Calculated properties

vacancy on a Se site near the interface of amorphous Al₂O₃ on monolayer WSe₂, 1.5 Å into the monolayer WSe2 from interface 2, at a site bonded to 3 W by r²SCAN+rVV10 (remark: one site in one model; one charge is only metastable; not converged with the cell's size; the same calculation in HSE06 missed its lab check) → (-1/-2) charge transition level above the VBM of monolayer WSe₂ 1.53 eV